Computed values

amorphous InGaZnO4 with 6.9 OH groups/nm², surface Ga atom (bonded to 5 O; 4.4 Å below the adsorbate-free surface's top heavy atom) beside reacted SiMe3Cl (split into C3H9Si (on O) and Cl (on In)), coverage 0.86 × 10¹⁴ cm⁻² / r²SCAN ΔSCF on r²SCAN+rVV10 geometries (remark: its lab check passed, but had no case like this; one small patch, and a learned potential made the glass; the surface is metastable, as it has a lower form; other products may be lower) / Ga 2p3/2 chemical shift referenced to the substrate's own Ga 2p3/2 line 0.31 eV / initial-state part of BE(Ga 2p3/2) − BE(substrate Ga 2p3/2) 0.17 eV / Ga 2p3/2 XPS shift due to final-state effects, measured from the substrate's own peak 0.14 eV
α-cristobalite SiO2(101) with 4.9 single silanols per nm², reaction O-Mo(NtBu)2(NMe2)* + H → O-Mo(NtBu)2* + HNMe2 (ligand's removal by a hydrogen atom; following O-H* + Mo(NtBu)2(NMe2)2 → O-Mo(NtBu)2(NMe2)* + HNMe2; the grafted Mo is bonded to one O of the surface), 1.63 nm² cell / RPBE//r²SCAN+rVV10 (remark: not checked against measurements; the surface has already gained unpaired spins) / binding energy before reaction (negative if bound) -0.42 eV
Si–N bond rupture upon H2SO4 attack on the silicon nitride model compound Si(NHSiH3)3-NH2 in aqueous media, 3 extra explicit H2O, [preassociated etchant] = 1 M, associative mechanism / ωB97M-V/SMD//B3LYP-D4 (remark: this method missed its lab check; the change with temperature is unreliable; ωB97M-V's Si-N barriers are far below those from measured etch rates) / Gibbs free energy barrier at 80 °C (largest rise from the reactants or any preceding minimum) 33.9 kJ/mol / log₁₀(k_TST/s⁻¹) per bond (80 °C, [preassociated etchant] = 1 M) 7.8 / Gibbs free energy barrier at 160 °C (largest rise from the reactants or any preceding minimum) 38.0 kJ/mol / log₁₀(k_TST/s⁻¹) per bond (160 °C, [preassociated etchant] = 1 M) 8.4
Si(100)-(2×1) passivated with one H per dimer atom (two per dimer), etch step (*O)(*Si)(*SiH)SiH + HCl(g) → (*O)(*Si)SiHCl + *SiH2 (HCl breaking the Si-Si dimer bond; O inserted in one of its back bonds), simulation cell with a 1.18 nm² cross-section parallel to the surface / transition-state theory on HSE06-D3(BJ)//r²SCAN+rVV10 (remark: r2SCAN+rVV10 missed its lab check on barriers) / lg(r/s⁻¹) per free surface site at 25 °C, starting from the gas at a pressure of 1 Torr -18.6 / lg(r/s⁻¹) per free surface site at 250 °C, starting from the gas at a pressure of 1 Torr -9.2 / lg(r/s⁻¹) per free surface site at 600 °C, starting from the gas at a pressure of 1 Torr -4.1 / log10 k_ads→TS (s⁻¹) at 25 °C, adsorbed state as reactant -14.2 / log10 k_ads→TS (s⁻¹) at 250 °C, adsorbed state as reactant -2.7 / log10 k_ads→TS (s⁻¹) at 600 °C, adsorbed state as reactant 3.4